Q: What does PET-OMat-S (machine-learned potential) give for CoAg2Cu (P-6m2) (remark: without LO-TO splitting)?
A: The ω_max(Γ) is 211 cm⁻¹.

Task: estimate the MACE-MPA-0 (machine-learned potential) result for BaO₆Pb₂Sr (Imm2) (remark: without LO-TO splitting).
Answer: ω_max(Γ) 606 cm⁻¹